Simulation summary

| formula | system | functional | remark | result |
|---|---|---|---|---|
| a free-standing (011) film of 8 cation layers cut from polar orthorhombic (Pca21) Hf0.5Zr0.5O2 | polar axis c, Hf and Zr in alternate planes, with 1 HF taken up on each face per 37 Å² cell | PBEsol on r²SCAN+rVV10 geometries | not checked against measurements; includes the effect of the field from its faces' net charge; it may have no barrier to the lower form; rough, as the bare film leaves this phase; only metastable | energy change from the bare film (per HF taken up, negative if favorable) -1.488 eV |
| a free-standing (100) film of 8 cation layers cut from tetragonal (P42/nmc) ZrO2 | indexed on a 3.6 × 3.6 × 5.2 Å cell, with 5 H2O taken up on each face per 37 Å² cell | one-shot HSE06 on r²SCAN+rVV10 orbitals and geometries | the same calculation in r2SCAN+rVV10 missed its lab check; rough, as the bare film leaves this phase | energy change from the bare film (per H2O taken up, negative if favorable) -0.806 eV |
| unsupported (111) nanosheet comprising 5 cationic layers of orthorhombic Pca21-HfO2 | polar along c, each face carrying 3 H2O per 45 Å² surface cell | PBEsol on r²SCAN+rVV10 geometries | the same calculation in r2SCAN+rVV10 missed its lab check; includes the effect of the field from its faces' net charge | energy change from the bare film (per H2O taken up, negative if favorable) -1.311 eV |